We ran HSE06 on r²SCAN geometries on a Ga atom (bonded to 4 O; 3.94 Å from the defect) at an O vacancy holding two H (charge 0; as two H on metals; the missing O was bonded to 1 Ga and 2 Zn; nearest metals Ga at 1.8 Å, Zn at 2.0 Å, Zn at 2.8 Å, In at 2.9 Å and Ga at 3.7 Å) in low-density non-crystalline InGaZnO₄ (mass density 4.75 g/cm³) (remark: such values missed their lab check; a learned potential made the glass) and found that its ⁷¹Ga C_Q is 30.6 MHz.
We ran ωB97M-V//ωB97X-D3(BJ) on the gas-phase dissociation SiPhCl3⁻ → SiCl3 + Ph⁻ (remark: not checked against measurements) and found that its dissociation energy at 0 K is 3.68 eV.